Computed values

When the reaction Cu(CH3N(CH3)CH2C(CH3)O)(dmap)* → Cu(dmap)* + CH3N(CH3)CH2C(CH3)O* on Al-terminated θ-CuAl2(001) (dmap: 1-dimethylamino-2-propoxide) is calculated with rev-vdW-DF2 (remark: an earlier saddle may be higher), the transition-state Cu–C bond length for the bond being broken is 2.85 Å, the magnitude of the imaginary frequency at the transition state in the rigid-slab approximation is 42 cm^-1, the Bader charge on the adsorbate in the transition state (net) is -2.89 e and the E_ZPE(TS) − E_ZPE(IS) is -0.01 eV.